Calculated properties

According to PBE against the same mixture, TaFeAs (space group Pnma) (compare: mixture) has an E(compound) − E(competing-phase mixture) in DFT-PBE of -27 meV/atom.
According to PBE against the same mixture, Cs3CrO4F (space group I4/mcm) (compare: mixture) has an E(compound) − E(competing-phase mixture) in DFT-PBE of 1 meV/atom.
At the PBE against the same mixture level, potassium cyanide (space group R3m) (compare: mixture) shows an E(compound) − E(competing-phase mixture) in DFT-PBE of 162 meV/atom.
According to PBE against the same mixture, SrNi5Sb3 (space group Cmcm) (compare: mixture) has an E(compound) − E(competing-phase mixture) in DFT-PBE of -16 meV/atom.
At the PBE against the same mixture level, Ba3MoO6 (space group P21/c) (compare: mixture) shows an E(compound) − E(competing-phase mixture) in DFT-PBE of 17 meV/atom.
According to PBE against the same mixture, lead oxymolybdate (space group C2/m) (compare: mixture) has an E(compound) − E(competing-phase mixture) in DFT-PBE of -21 meV/atom.
At the PBE against the same mixture level, ReO3Br (space group Cm) (compare: mixture) shows an E(compound) − E(competing-phase mixture) in DFT-PBE of 33 meV/atom.
At the PBE against the same mixture level, NaCaSbO4 (space group P2/m) (compare: mixture) shows an E(compound) − E(competing-phase mixture) in DFT-PBE of 1 meV/atom.
At the PBE against the same mixture level, AgSbCl (space group P-3m1) (compare: mixture) shows an E(compound) − E(competing-phase mixture) in DFT-PBE of 88 meV/atom.
At the PBE against the same mixture level, BiCuOTe (space group P4/nmm) (compare: mixture) shows an E(compound) − E(competing-phase mixture) in DFT-PBE of 26 meV/atom.
According to PBE against the same mixture, RbBiTi2O6 (space group R3m) (compare: mixture) has an E(compound) − E(competing-phase mixture) in DFT-PBE of 80 meV/atom.
According to PBE against the same mixture, NaIn2PS2 (space group I-4m2) (compare: mixture) has an E(compound) − E(competing-phase mixture) in DFT-PBE of 19 meV/atom.
According to PBE against the same mixture, YAcPdSe2S (space group Cmcm) (compare: mixture) has an E(compound) − E(competing-phase mixture) in DFT-PBE of -10 meV/atom.
According to PBE against the same mixture, BaSrTh2O6 (space group P21/m) (compare: mixture) has an E(compound) − E(competing-phase mixture) in DFT-PBE of 35 meV/atom.
At the PBE against the same mixture level, KNi2S3 (space group R-3m) (compare: mixture) shows an E(compound) − E(competing-phase mixture) in DFT-PBE of -9 meV/atom.
According to PBE against the same mixture, GdGaAl (space group P-6m2) (compare: mixture) has an E(compound) − E(competing-phase mixture) in DFT-PBE of 21 meV/atom.
At the PBE against the same mixture level, Nb3Ni2Si (space group Fd-3m) (compare: mixture) shows an E(compound) − E(competing-phase mixture) in DFT-PBE of 54 meV/atom.
According to PBE against the same mixture, MgCoIO6 (space group P312) (compare: mixture) has an E(compound) − E(competing-phase mixture) in DFT-PBE of 5 meV/atom.
At the PBE against the same mixture level, UOI (space group P4/nmm) (compare: mixture) shows an E(compound) − E(competing-phase mixture) in DFT-PBE of 25 meV/atom.
According to PBE against the same mixture, Pd3PbBiS2 (space group R-3m) (compare: mixture) has an E(compound) − E(competing-phase mixture) in DFT-PBE of 18 meV/atom.
According to PBE against the same mixture, Rb2CoS3 (space group C2/m) (compare: mixture) has an E(compound) − E(competing-phase mixture) in DFT-PBE of 36 meV/atom.
According to PBE against the same mixture, Au3AsSe3 (space group R3c) (compare: mixture) has an E(compound) − E(competing-phase mixture) in DFT-PBE of 46 meV/atom.
According to PBE against the same mixture, MgTa3H5 (space group Cm) (compare: mixture) has an E(compound) − E(competing-phase mixture) in DFT-PBE of 2 meV/atom.
At the PBE against the same mixture level, Hf9Se (space group P-6m2) (compare: mixture) shows an E(compound) − E(competing-phase mixture) in DFT-PBE of 38 meV/atom.
According to PBE against the same mixture, TiTa8Te (space group P4/nmm) (compare: mixture) has an E(compound) − E(competing-phase mixture) in DFT-PBE of 22 meV/atom.
According to PBE against the same mixture, BaAuO2Br (space group Ama2) (compare: mixture) has an E(compound) − E(competing-phase mixture) in DFT-PBE of 218 meV/atom.